Ge$_3$Si$_{13}$ (Pmm2, no. 25), point defect $\mathrm{Si_{Ge}}^{0}$ (site 3 of 3), simulation box of 32 atoms
functional: B3PW91
calculated largest energy gap near the Fermi level: 1.461 eV
calculated gap between the highest occupied and lowest unoccupied levels: 1.461 eV

K2NiF4-type dicalcium silicate (I4/mmm, no. 139), point defect $\mathrm{Ir_{Ca}}$, substitution level 1/10
functional: MN15
calculated largest energy gap near the Fermi level: 5.824 eV
calculated gap between the highest occupied and lowest unoccupied levels: 5.824 eV
total spin moment m$_s$ of the cell: 1 μ_B
largest local magnetic moment (spin contribution): 0.849 μ_B